Simulation summary

DFT-HSE06 predicts that BaDy2S4 in I41/amd, no. 141 has a V/N of 27.8 Å³ per atom.
DFT-r2SCAN predicts that Ba3Pt4In4 in I-43m, no. 217 has a V/N of 27.5 Å³ per atom.